Task: estimate the HSE06 result for MgAl2O4 spinel (space group Fd-3m, #227).
Answer: enthalpy of formation -3.10 eV per atom
Measurements on it find a formation enthalpy of -2300.3 kJ/mol (spinel, 298 K, assessed for consistency with phase equilibria).

Task: estimate the HSE06 result for La2ZrO5 (space group C2/c, #15).
Answer: calculated energy band gap 4.80 eV

Task: estimate the r2SCAN result for Sc6Ga2O (space group P21/c).
Answer: enthalpy of formation -1.04 eV per atom

Task: estimate the r2SCAN+U result for Lu2Mo4O15 (space group P21/c, #14).
Answer: calculated bandgap of the Li-filled structure 1.32 eV